Computed values

Crystal  System  Theory  Remark  Spin magnetic moment in the +2 charge state [Bohr magnetons]
hexagonal boron nitride  Mg-on-B substitution adjacent to a Be-on-B substitution  hybrid DFT (HSE06)  Be_B–Mg_B(+2) can rearrange into a lower defect  2